Calculated properties

amorphous HfO2 with 6.7 OH per nm², then modified (OH replaced by Cl: 0.8 per nm²), recoil ejection of HfCl from the surface, kick along the outward normal to the group HfCl as a whole, which has 6 Hf-O bonds to the surface and whose Hf lies 2.19 Å below the highest atom, 1.19 nm² cell at 0 K, one trajectory after a recoil of 14.72 eV
functional: r2SCAN molecular dynamics
remark: may be off, as the trajectory didn't conserve energy well; a learned potential made the glass
ΔPE at 14.8 fs: 1.62 eV
ΔPE at 29.8 fs: 3.21 eV
ΔPE at 47.8 fs: 4.34 eV
ΔPE at 68.8 fs: 6.29 eV
ΔPE at 88.3 fs: 7.57 eV
ΔPE at 116.8 fs: 8.11 eV

Si$_{0.5}$Ge$_{0.5}$(100)-(2×1):Cl surface with one Cl bonded to each dimer atom, one impact of a neutral 25 eV Ne atom, incident along the normal, aimed at a point 0.1 Å from the highest Si atom, on a line that passes 0.64 Å from Cl 1.9 Å above the top and 0.10 Å from Si at the top, slab at 0 K, depths below the host's highest atom, negative above it
functional: r2SCAN molecular dynamics
remark: one trajectory, not a mean
ΔPE at 29.4 fs: 2.07 eV
ΔPE at 38.6 fs: 6.75 eV
ΔPE at 64.1 fs: 7.93 eV
ΔPE at 87.1 fs: 9.90 eV
ΔPE at 99 fs: 9.78 eV
ΔPE at 122.6 fs: 15.44 eV